First-principles data

According to r2SCAN+rVV10, Al2B4N3As3 in Amm2 (on the lattice of Al2B4N3P3) has an electron effective mass m* of 0.60 m_e.